{"compound": "(100) surface of β-ZrF4", "system": "reaction Zr(CH3)2* + 2 F* → Zr vacancy + ZrF2(CH3)2(g) at a top Zr atom (originally bonded to 6 F), surface area of 1.54 nm² per cell", "method": "r2SCAN+rVV10", "remark": "not checked against measurements", "energy change on desorption of the etch product [eV]": 3.28}
{"compound": "scission of surface-bound CHNH into surface-bound CH and NH on the N/Ti termination of TiN(100)", "method": "harmonic transition-state theory on r2SCAN+rVV10//rev-vdW-DF2", "remark": "the same calculation in rev-vdW-DF2 missed its lab check on barriers", "log10(k1/s⁻¹), forward step, T = 200 °C": -5.4, "log10(k1/s⁻¹), forward step, T = 300 °C": -2.2, "log10(k1/s⁻¹), forward step, T = 400 °C": 0.1, "log10 of the reverse reaction rate per site in s⁻¹ at unit coverages and 300 °C": 6.2}
{"compound": "clean RuAl(110) surface", "system": "surface Ru atom (bonded to 6 Al and 4 Ru, and to S of the adsorbate; 0.1 Å above the adsorbate-free surface's top heavy atom) beside reacted BuSH (split into C4H9S (on Ru) and H (on Ru)), adsorption density 1.00 nm⁻²", "method": "r2SCAN ΔSCF on r2SCAN+rVV10 geometries", "remark": "its lab check passed, but had no case like this; other products may be lower", "ΔEB(Ru 3d5/2) relative to the substrate line [eV]": 0.33, "Ru 3d5/2 core-level shift excluding final-state screening, relative to the same line of the substrate [eV]": 0.37, "final-state contribution to the Ru 3d5/2 core-level shift relative to the substrate peak [eV]": -0.04}
{"compound": "reaction Co(iPr-amd)2* + H* → Co(iPr-amd)* + HiPr-amd* on Co(0001)", "system": "HiPr-amd: N,N'-diisopropylacetamidine, iPr-amd: N,N'-diisopropylacetamidinate", "method": "rev-vdW-DF2", "remark": "this method missed its lab check; the saddle is only one stage's, and another may be higher; the barrier may be far too high, as the path may not begin at the reactant's lowest pose; DFT didn't follow the whole path", "activation energy relative to the separately adsorbed reactants [eV]": 2.20}
{"compound": "reaction Ti(N(CH3)2)(Cp)* → Ti(Cp)* + N(CH3)2* on Si/Ti-terminated C54-TiSi2(131) (axes a < b < c)", "method": "harmonic transition-state theory on r2SCAN+rVV10//rev-vdW-DF2", "remark": "the same calculation in rev-vdW-DF2 missed its lab check on barriers", "log10(k1/s⁻¹), forward step, T = 200 °C": -2.0, "log10(k1/s⁻¹), forward step, T = 300 °C": 0.8, "log10(k1/s⁻¹), forward step, T = 400 °C": 2.7, "log10 of the reverse reaction rate per site in s⁻¹ at unit coverages and 300 °C": 6.7}
{"compound": "CH2/Si(111):H, with each top-layer Si bonded to a single H", "system": "coverage 0.87 per nm², reacted: CH3 (with H from the surface, on Si)", "method": "rev-vdW-DF2//r2SCAN+rVV10", "remark": "not checked against measurements", "reactive adsorption energy relative to the gas-phase molecule (negative = exothermic) [eV]": -4.96}
{"compound": "amorphous HfO2 with 6.7 OH per 100 Å² of surface", "system": "tetrakis(dimethylamido)hafnium adsorbed on a full inhibitor layer of pivalic acid (bound by tBuCOOH + OH* → C5H9O2* + H2O; 3.3 per nm²), less one molecule per cell,, A = 1.19 nm² per cell", "method": "HSE06-D3(BJ)//r2SCAN+rVV10", "remark": "not checked against measurements; one patch of a glass that a learned potential made", "E_ads of the molecule (negative = bound) [eV]": -1.14}
{"compound": "non-crystalline In–Ga–Zn oxide with [In]:[Ga]:[Zn] = 1:1:2", "system": "O atom (neighbours Ga at 1.88 Å (which has 5 O), In at 2.04 Å (5 O), In at 2.18 Å (4 O); 3.87 Å from the defect) at an O vacancy holding one H (charge -1; as H on metal; the missing O was bonded to 1 In, 1 Ga and 2 Zn; nearest metals In at 1.7 Å, In at 2.1 Å, Zn at 2.2 Å, Ga at 2.7 Å and Zn at 3.2 Å)", "method": "r2SCAN", "remark": "such values missed their lab check; a learned potential made the glass; metals trap two of the electrons, and in HSE06 such forms are almost never as stable as charge +1; includes a lasting rearrangement of the glass", "oxygen-17 quadrupolar coupling C_Q [MHz]": 3.45, "EFG asymmetry parameter η": 0.57}
{"compound": "an isolated pair of neutral Be and Bi atoms", "system": "lowest electronic state found, classical scattering by the repulsive part of the potential, by centre-of-mass energy", "method": "scalar-relativistic PBE0", "remark": "not checked against measurements", "MTCS at 100 eV [Å²]": 2.80, "MTCS at 300 eV [Å²]": 1.55, "MTCS at 1000 eV [Å²]": 0.712, "MTCS at 3000 eV [Å²]": 0.309}
{"compound": "hexagonal tantalum diboride", "system": "r2SCAN-relaxed structure", "method": "r2SCAN with spin–orbit coupling + Boltzmann transport with a constant mean free path", "remark": "the same calculation in r2SCAN missed its lab check", "nH(295 K) from the magnitude of the mean Hall coefficient [×10²² cm⁻³]": 5.30, "μH(295 K) per nm of mean free path [cm²/Vs]": 1.98}
{"compound": "ZnEt2 adsorbed on Ge(100)-(2×1), with one H on each dimer atom", "system": "coverage 0.78 per nm², reacted: split into ZnC2H5 (on Ge) and C2H5 (on Ge), 1 Zn-C bond opened", "method": "r2SCAN+rVV10", "remark": "not checked against measurements; other products may be lower", "reactive adsorption energy relative to the gas-phase molecule (negative = exothermic) [eV]": -0.81}
{"compound": "neutral Cl atom interacting with a neutral Se atom in vacuum", "system": "energy: CM frame, scattering: classical, potential: repulsive part, state: lowest found", "method": "scalar-relativistic r2SCAN", "remark": "not checked against measurements", "MTCS at 100 eV [Å²]": 3.78, "MTCS at 300 eV [Å²]": 2.21, "MTCS at 1000 eV [Å²]": 1.08, "MTCS at 3000 eV [Å²]": 0.520}
{"compound": "amorphous In-Ga-Zn oxide (In:Ga:Zn = 2:1:1)", "system": "O atom (bonded to 1 In and 2 Ga; 3.64 Å from the defect) at an O vacancy holding one H (charge -1; as H on metal; the missing O was bonded to 1 In and 2 Ga; nearest metals Ga at 1.8 Å, In at 2.1 Å, Ga at 2.7 Å, In at 3.2 Å and Zn at 3.3 Å)", "method": "LAK on r2SCAN geometries", "remark": "such values missed their lab check; a learned potential made the glass; it may ionize in a larger cell; metals trap two of the electrons, and in HSE06 such forms are almost never as stable as charge +1; includes a lasting rearrangement of the glass", "oxygen-17 quadrupolar coupling C_Q [MHz]": 4.30}
{"compound": "amorphous Ga-Zn oxide (Ga:Zn = 1:5)", "system": "Zn atom (bonded to 4 O; 1.98 Å from the defect) at an O vacancy (charge +2; the missing O was bonded to 1 Ga and 2 Zn; nearest metals Zn at 2.0 Å, Ga at 2.0 Å, Zn at 2.5 Å, Zn at 3.2 Å and Ga at 3.2 Å)", "method": "HSE06 on r2SCAN geometries", "remark": "such values missed their lab check; a learned potential made the glass", "⁶⁷Zn NQCC (C_Q) [MHz]": 22.3}
{"compound": "baddeleyite (zirconium(IV) oxide)", "system": "Li_Zr, overall spin moment 0 μB when the defect charge is -1, 1 μB when it is -2", "method": "r2SCAN", "remark": "one charge is never the lowest (negative U); one vibration describes it poorly; the host also self-traps holes; from an extrapolated curve; such barriers missed their lab check, and real ones can be far lower", "classical thermal barrier for hole capture from the 1D configuration-coordinate model, starting charge state -2 [eV]": 0.57, "Marcus barrier for valence-band hole capture by the -2 charge state [eV]": 0.34}
{"compound": "oxygen adatom on the (110) face of IrAl with both aluminum and iridium in the terminating layer", "method": "rev-vdW-DF2", "total net Bader charge summed over the adsorbate atoms [e]": -1.44, "adsorption-induced work function change at a coverage of one adsorbate per 1.02 nm² [eV]": 0.05, "highest harmonic vibrational frequency of the adsorbate [cm⁻¹]": 493}
{"compound": "bare InP (110) surface", "system": "reaction AsH3(g) → AsH2* + H* (dissociative adsorption; AsH2 goes to the In atom and H to the P atom) at two bonded surface atoms (bare In and bare P), in-plane supercell area of 1.47 nm²", "method": "RPBE//r2SCAN+rVV10", "remark": "not checked against measurements", "adsorption energy E_ads of the reactant (negative = exothermic) [eV]": -0.10, "reaction energy relative to the separated reactants [eV]": -0.46}
{"compound": "3C-carborundum", "system": "V_Si, 3C polytype, charge +1, spin 1/2, about C2v symmetry, nucleus: C with 4 Si at 1.89 to 1.90 Å, 5.43 Å from the atom with the most spin, mean of 4 alike", "method": "r2SCAN on HSE06 geometries", "remark": "a lower, rearranged state exists; the state is in doubt; may be spin-contaminated", "Voronoi spin population of the atom [electrons]": -0.013}
{"compound": "neutral As atom interacting with a neutral Tc atom in vacuum", "system": "head-on approach along the lowest potential curve found, at the stated c.m. energy", "method": "scalar-relativistic r2SCAN", "remark": "not checked against measurements; r2SCAN's free Tc atom has a configuration that isn't the lowest in CCSD(T)", "distance of closest approach at 1 eV [Å]": 1.766, "distance of closest approach at 3 eV [Å]": 1.698, "distance of closest approach at 10 eV [Å]": 1.554, "distance of closest approach at 30 eV [Å]": 1.361, "distance of closest approach at 100 eV [Å]": 1.105}
{"compound": "H elimination from cyclo[CH2CH2CHCHCH]* on Ru(10-11) to give CpH* + H*", "method": "rev-vdW-DF2", "transition-state C–H bond length for the bond being broken [Å]": 1.52, "imaginary frequency of the transition state (magnitude, rigid slab) [cm⁻¹]": 861, "total net Bader charge of the adsorbed species in the TS geometry [e]": -0.40, "ZPE correction to the forward barrier [eV]": -0.10}
{"compound": "elementary step Ta(NH2)F4(ad) → TaF4(ad) + NH2(ad) on ε-TaN(10-11) terminated by N atoms", "method": "r2SCAN+rVV10//rev-vdW-DF2", "remark": "this method puts whole depositions too far uphill", "reaction energy at infinite separation of the adsorbed species [eV]": -0.76}
{"compound": "the reaction NH* + O* → OH* + N* on Si-terminated Mo3Si(110)", "method": "r2SCAN+rVV10//rev-vdW-DF2", "remark": "the same calculation in rev-vdW-DF2 missed its lab check; the top lies below the separated reactants or products", "activation energy relative to the separately adsorbed reactants [eV]": 0.70}
{"compound": "O_i in a melt-quenched a-InGaZnO4 model, dT/dt = -3 K/ps during the quench", "system": "at a site where it rests at charge 0 as a peroxide ion, with O bonded to Ga at 1.98 Å, In at 2.39 Å, In at 2.48 Å, and O bonded to Zn at 2.09 Å, Zn at 2.12 Å, Ga at 2.13 Å", "method": "HSE06 (relaxed in HSE06)", "remark": "a learned potential made the glass; not checked against measurements, and a related check on crystals missed; one site in one model; includes a lasting rearrangement of the glass", "effective U parameter (correlation energy) [eV]": -0.97}
{"compound": "diffusion of the Al self-interstitial along the metastable form of the coincidence interface of NiAl(110) with N-terminated wurtzite AlN(000-1)", "system": "commensurate 8:11 interface supercell, rotated 12.4°, AlN strained 3.7%/-2.7%", "method": "RPBE", "remark": "the same calculation in r2SCAN missed its lab check; an idealized interface; the defect's lowest form includes an antisite, and might come apart; the clean interface may be only metastable", "defect formation energy at the boundary minus that of the same defect in bulk NiAl [eV]": -5.08}